Tl-doped Cu (dilute limit, 200 °C) by PBEsol barriers and modes in the five-frequency model => solute diffusion coefficient as log₁₀ D (D in cm²/s) -20.95
Sb dissolved in Ag at 290°C under −0.2 GPa by PBEsol barriers and modes in the five-frequency model (remark: positive pressure is hydrostatic tension) => solute diffusion coefficient as log₁₀ D (D in cm²/s) -16.10